DFT results

compound, system, functional, remark, mean Ru–O(H2O) bond length [Å], average number of H-bonds donated to outer-shell waters, ⟨nHB⟩ accepted from outer-shell waters
Ru(H2O)6²⁺ (aq), "six-coordinate octahedral, total spin 0", B3LYP-D4/C-PCM with 12 explicit outer waters, a structure keeps a stray imaginary mode, 2.155, 12, 4.7